r²SCAN+U predicts that Mg4FeO5 (C2/m) has a net magnetic moment μ of 0.0 μ_B/atom.

optB88-vdW gives ScInTe3 (R3m) a net magnetic moment μ of 0.0 μ_B/atom.

HSE06+D3 gives HgK4As2 (R-3m, No. 166) a net magnetic moment μ of 0.0 μ_B/atom.

optB86b-vdW predicts that Bi2As2S3 (R-3m, No. 166) has a net magnetic moment μ of 0.0 μ_B/atom.

rev-vdW-DF2 predicts that Rb2Cs2O (Pbam, No. 55) has a net magnetic moment μ of 0.0 μ_B/atom.

HSE06 predicts that AlMg2AgS4 (Pmn2_1, No. 31) has a net magnetic moment μ of 0.0 μ_B/atom.

r2SCAN gives Al3Ni2Y (P6/mmm, No. 191) a net magnetic moment μ of 0.0 μ_B/atom.

r2SCAN predicts that BaMo2O12As2 (P2_1/c, No. 14) has a net magnetic moment μ of 0.0 μ_B/atom.

r2SCAN predicts that SrLaO2(O2) (Cm) (remark: the magnetic order is undecided) has a net magnetic moment μ of 0.2 μ_B/atom.

vdW-DF-cx gives trigonal BaSi2 (P-3m1, No. 164) a net magnetic moment μ of 0.0 μ_B/atom.

r²SCAN+U predicts that Ni7O8 (Fm-3m, No. 225) has a net magnetic moment μ of 0.0 μ_B/atom.

HSE06 gives ordered AgIn0.5Ga0.5S2 (I-4, No. 82) a net magnetic moment μ of 0.0 μ_B/atom.